Mg5In2Al intermetallic in I4/mmm | DFT-r2SCAN | electronic density of states at the Fermi level N(E_F): 0.39 per eV per atom
barium palladium indium germanide Ba2Pd6InGe in C2/m | DFT-r2SCAN | unscreened Drude plasma energy: 3.01 eV | minimum Drude plasma frequency over polarization directions: 2.61 eV | lowest-energy plasmon: 10.17 eV | solar absorptivity of the opaque material: 47 % | T_vis of a 10 nm film: 25 % | energy width ΔE of the hyperbolic window: 0.00 eV
palladium molybdenum telluride PdMo6Te6 in C2 | r2SCAN+rVV10 | worst-axis ρ_0λ: 123 ×10⁻¹⁶ Ω m²
yttrium gold silicide YAuSi in P-6m2 | DFT-r2SCAN | imaginary part of the interband dielectric function at 3 eV: 6.9 | imaginary part of the interband dielectric function at 5 eV: 10
Pa2CTe2 in C2/m | DFT-r2SCAN | calculated band-gap energy (incl. SOC): 0.00 eV
La5Rh4 intermetallic in Pnma | DFT-r2SCAN | lanthanum 5d density of states at the Fermi energy per eV per lanthanum atom: 0.62 | lanthanum 4f density of states at the Fermi energy per eV per lanthanum atom: 0.062 | rhodium 4d density of states at the Fermi energy per eV per rhodium atom: 0.21
TiFeCoNi intermetallic in Pmmm | DFT-r2SCAN | average Bader volume per Ti atom: 9.1 Å3 | average Bader volume per Fe atom: 12.2 Å3 | average Bader volume per Co atom: 13.0 Å3 | average Bader volume per Ni atom: 13.3 Å3
barium chromium nitride Ba3CrN4 in Pnma | DFT-r2SCAN | bulk elastic modulus: 77 GPa